Simulation summary

crystal & symmetry & theory & density of states within about 0.4 eV of the Fermi energy [states/eV per atom] \\
\hline
Pt4Si & P4/nmm & r²SCAN & 0.563 \\